Simulation summary

CuAgBa$_{2}$ (P4/mmm)
functional: MS1
volume: 32.3 Å³ per atom

Ta4Au (I4/m), +1% biaxial strain in the (110) plane
functional: r2SCAN
volume: 18.0 Å³ per atom

NiPtSi$_{2}$ (Pmc2$_{1}$)
functional: r²SCAN+SOC
volume: 13.4 Å³ per atom

PbSnS$_{4}$ (P3m1), 1 + 1 superlattice
functional: r²SCAN+rVV10
volume: 23.8 Å³ per atom